r²SCAN predicts that Y₃Ru₄Al₁₂(101̄0) in P6₃/mmc, No. 194 (remark: on the YAl2 side of (10−10), next to Ru and Y) has a barrier to splitting adsorbed N2 in r2SCAN of 1.50 eV, a barrier to splitting gaseous N2 in r2SCAN of 0.12 eV and a transition-state energy for splitting N2 in r2SCAN of 0.12 eV. r²SCAN gives ThSi(010) in Cmcm, No. 63 (remark: on (010), next to Si and Th) a barrier to splitting adsorbed N2 in r2SCAN of 0.15 eV and an energy of N2's fragments side by side in r2SCAN of -3.71 eV. r²SCAN predicts that the (11-20) surface of TiRu2OsAl2 in P-3m1 (remark: on (11−20), next to Os and Ti) has a barrier to splitting adsorbed N2 in r2SCAN of 1.02 eV and a transition-state energy for splitting N2 in r2SCAN of -0.63 eV. r²SCAN gives the (100) surface of Yb3InO in Pm-3m (remark: on the YbIn side of (100), next to In and Yb) a barrier to splitting adsorbed N2 in r2SCAN of 0.49 eV and an energy of N2's fragments side by side in r2SCAN of -3.01 eV. r²SCAN predicts that the (103) surface of TmZrGa4 in Imm2 (remark: on the Tm side of (103), next to Ga, Tm and Zr) has a barrier to splitting adsorbed N2 in r2SCAN of 1.35 eV, a barrier to splitting gaseous N2 in r2SCAN of 0.49 eV, an energy of N2's fragments side by side in r2SCAN of -1.36 eV and a transition-state energy for splitting N2 in r2SCAN of 0.49 eV. r²SCAN gives Li₂₄CuZn₇P₄(0001) in P3m1, No. 156 (remark: on the first side of (0001), next to Cu, Li and Zn) a barrier to splitting adsorbed N2 in r2SCAN of 0.75 eV, a transition-state energy for splitting N2 in r2SCAN of -0.09 eV and an energy of N2's fragments side by side in r2SCAN of -0.97 eV. r²SCAN predicts that TaMoB₂(211̄) in P2₁/m, No. 11 (remark: on (21−1), next to B, Mo and Ta) has a barrier to splitting adsorbed N2 in r2SCAN of 0.60 eV and an energy of N2's fragments side by side in r2SCAN of -2.19 eV. r²SCAN gives ScGe(010) in Cmcm, No. 63 (remark: on (010), next to Ge and Sc) a barrier to splitting adsorbed N2 in r2SCAN of 1.88 eV, a barrier to splitting gaseous N2 in r2SCAN of 1.33 eV, an energy of N2's fragments side by side in r2SCAN of -0.98 eV and a transition-state energy for splitting N2 in r2SCAN of 1.330 eV. r²SCAN predicts that Li₈Al(110) in I4/mmm, No. 139 (remark: on (110), next to Al and Li) has a barrier to splitting adsorbed N2 in r2SCAN of 0.16 eV and an energy of N2's fragments side by side in r2SCAN of -3.43 eV.